Computed values

crystal  system  theory  ∠(C–In–N)_max [degrees]
gaseous InMe2(dmp)  name: (3-dimethylaminopropyl)dimethylindium (DADI)  ωB97X-D3(BJ)  102